Computed values

compound, symmetry, case, measured, method, remark, result
L12 Fe3Ni (111), "Pm-3m, no. 221", 6.0-Å-thick slab, -, vdW-DF, -, density of states N(E) averaged over approximately EF ± 0.2 eV 1.101 states/eV per atom; electron spin polarization in an energy window around EF -60.30 %; largest local spin magnetic moment μ_spin 2.747 μ_B
ordered GeS0.5Se0.5, -, "neutral point defect S(Se) in a sheet, 36-site supercell, all Δμ = 0 relative to the elemental phases", -, DFT-r2SCAN, doubtful: it includes the strain energy of another functional's geometry, energy of formation -0.2 eV
rhombohedral MgSnN2 (11-20), "R3m, no. 160", 5.1-Å-thick slab, -, PBE+D3(BJ), -, IP 4.8 eV
trigonal NbWSe4, "P-3m1, no. 164", "point defect Mo(W), 1 out of 6", -, MACE-MPA-0 (machine-learned potential), doubtful: it includes the strain energy of another functional's geometry, substitutional energy -0.3 eV
orthorhombic VFeB2 (010), "Amm2, no. 38", 4.5-Å-thick slab, -, DFT-PBE, -, density of states N(E) averaged over approximately EF ± 0.2 eV 1.035 states/eV per atom; electron spin polarization in an energy window around EF -18.48 %; largest local spin magnetic moment μ_spin 1.891 μ_B
monoclinic TiGeSi, "P2, no. 3", "point defect Sc(Ti) (next to 5 Ge, 5 Si and 4 Ti), dopant: Sc, 25%", -, DFT-PBE, -, cell parameter a 4.982 Å; cell length b 8.585 Å; lattice constant c 5.061 Å; average bond length at the dopant site (14 nearest neighbors) 2.952 Å; relative change in volume per atom 3.823 %
rhombohedral ordered NaTa0.5Nb0.5O3, "R3, no. 146", "point defect Pb(Na) (site 2 of 2), 1 out of 6", -, DFT-PBE, -, cell parameter a 5.605 Å; lattice constant c 13.80 Å; average bond length at the dopant site (6 nearest neighbors) 2.693 Å; relative change in volume per atom 2.029 %
ordered In0.5Ga0.5Se, -, "point defect Zn(In) in a sheet, 1 out of 9", -, DFT-r2SCAN, doubtful, E_vac − E_CBM 5.9 eV
shcherbinaite (V2O5), -, "atomically thin sheet, layer number N = 1", -, PBE+D3(BJ), -, effective mass of electrons 2.40 m₀
trigonal TaSiC2, "P3m1, no. 156", -, -, DFT-PBE, without LO-TO splitting, highest optical phonon frequency at Γ 712 cm⁻¹
orthorhombic CoCu3 (110), "Pmmm, no. 47", 4.1-Å-thick slab, -, BLYP, doubtful: it includes the strain energy of another functional's geometry, γ_surf 1.2 J/m²
orthorhombic ordered AlP0.5Sb0.5, "Pmn21, no. 31", -, -, PET-OMAD-S+D3(BJ) (machine-learned potential), -, cell volume per atom 24 Å³ per atom
orthorhombic Ta2WMo2, "Fmmm, no. 69", -, -, DFT-r2SCAN, -, cell volume per atom 17 Å³ per atom
tetragonal MgC2 (001), "I4/mmm, no. 139", 16.9-Å-thick slab, -, DFT-PBEsol, -, γ_surf 1.1 J/m²
wurtzite AlP, "P63mc, no. 186", "point defect Te(P), dopant: Te, 6.25%", -, DFT-r2SCAN, -, cell parameter a 3.896 Å; lattice constant c 6.387 Å; average bond length at the dopant site (4 nearest neighbors) 2.675 Å; relative change in volume per atom 2.096 %
Nb4V2C3N3, C2/m, "(100) surface, 13.7 Å film", -, DFT-PBEsol, -, E_vac − EF 4.0 eV
monoclinic ordered CaBr0.5Cl1.5, "Pm, no. 6", -, -, PET-OMat-S (machine-learned potential), -, elastic-constant Debye temperature TD 237.9 K
orthorhombic Hf2Ti2NbN5 (010), "Imm2, no. 44", 6.6-Å-thick slab, -, DFT-r2SCAN, -, density of states N(E) averaged over approximately EF ± 0.2 eV 0.419 states/eV per atom
rutile SnO2, P42/mnm, "(001) surface, 6.4 Å film", SnO2 (P42/mnm): electron affinity 4.8 eV, HSE06@PBE, -, E_vac − E_CBM 5.9 eV
tetragonal WGeSi (110), "I4mm, no. 107", 6.9-Å-thick slab, -, DFT-PBE, -, E_vac − EF 4.3 eV
tetragonal BaSr2Ti3O9, "P4/mmm, no. 123", "neutral point defect V(O) (site 1 of 4), supercell of 30 atoms", -, DFT-PBEsol, "doubtful: the moment doesn't fit the electron count, so bands are partly filled on this k-mesh", net spin magnetic moment per cell 1.003 μ_B; largest local spin magnetic moment μ_spin 0.121 μ_B
In, -, "(111) film, about 8 Å thick, with Au for the outermost In", -, DFT-PBE, -, nearest-neighbor distance averaged over all atoms 2.997 Å; separation of the outermost nuclei along the surface normal 5.737 Å; distance from a substituted site to the nearest host atom in the film 2.689 Å
monoclinic ordered Al0.25Ga0.75N (010), "Cm, no. 8", 4.7-Å-thick slab, -, DFT-r2SCAN, -, IP 5.8 eV
Bi2ScSbS3Te3, Cm, -, -, PBE+D3(BJ), doubtful, effective mass of electrons 0.73 m₀
monoclinic ordered In0.6Al0.2Ga0.2P (010), "Cm, no. 8", 8.1-Å-thick slab, -, AM05, -, IP 5.2 eV
SnSiGe2, P3m1, "Bi substituting for Sn (next to 4 Ge), 1 in 8", -, DFT-PBE, -, calculated gap between the highest occupied and lowest unoccupied levels 0.000 eV
tetragonal Na4SnS4 (001), "P-421c, no. 114", 3.5-Å-thick slab, -, PET-OMat-S (machine-learned potential), -, γ_surf 0.3 J/m²
orthorhombic TiMo (100), "Cmmm, no. 65", 9.5-Å-thick slab, -, DFT (LDA), doubtful: it includes the strain energy of another functional's geometry, γ_surf 2.8 J/m²
hexagonal K3Sb (0001), -, 21.4-Å-thick slab, -, DFT-PBEsol, -, nearest-neighbor distance averaged over all atoms 3.517 Å; film thickness measured between the outermost atomic centers 19.54 Å; minimum distance between any two atoms 3.476 Å
t-HfO2 (100), -, 3.6-Å-thick slab, -, HSE03, -, IP 6.9 eV
orthorhombic ordered Mg0.6Zn0.4O (010), "Immm, no. 71", 4.3-Å-thick slab, -, rigid-ion Morse (force field), -, γ_surf 1.1 J/m²
rhombohedral ordered GaP0.5As0.25Sb0.25 (11-20), "R3m, no. 160", 4.1-Å-thick slab, -, DFT-PBE, -, γ_surf 0.4 J/m²